First-principles data

At the B2GP-PLYP-D3(BJ)//ωB97X-D3(BJ) level, gaseous CoCp(CO)(thf) (name: carbonyl(cyclopentadienyl)(tetrahydrofuran)cobalt) (remark: not checked against measurements; spin-contaminated) shows a negative-ion vertical detachment energy (ion made up of loosely held fragments) of 1.22 eV. At the PBE0-D3(BJ)//ωB97X-D3(BJ) level, gaseous BMe2(Me-amd) (name: (N,N'-dimethylacetamidinato)dimethylborane) (remark: not checked against measurements; the ion is at best metastable) shows a vertical detachment energy (VDE) of the anion of 0.55 eV. At the CCSD(T)//ωB97X-D3(BJ) level, gaseous WI6 (name: tungsten hexaiodide) (remark: not checked against measurements; this method's vertical and adiabatic electronic energies are in an impossible order, so at least one is poor; probably a little low, as the bonds to iodine come out too short) shows a vertical detachment energy (VDE) of the anion of 4.02 eV. According to PBE0-D3(BJ)//ωB97X-D3(BJ), gaseous Ni(CO)3(PMe3) (name: tricarbonyl(trimethylphosphine)nickel) (remark: not checked against measurements; the ion is at best metastable) has a negative-ion vertical detachment energy (ion made up of loosely held fragments) of 1.49 eV. According to ωB97M-V//ωB97X-D3(BJ), gaseous Mn(SiH3)(CO)5 (name: pentacarbonyl(silyl)manganese) (remark: not checked against measurements; far from the other functionals) has a vertical detachment energy (VDE) of the anion of 2.04 eV. At the r²SCAN-D4//ωB97X-D3(BJ) level, gaseous Co(CO)2(NO)(SMe2) (name: dicarbonyl(dimethyl sulfide)(nitrosyl)cobalt) (remark: not checked against measurements; an electronic state is unsure) shows a negative-ion vertical detachment energy (ion made up of loosely held fragments) of 2.43 eV.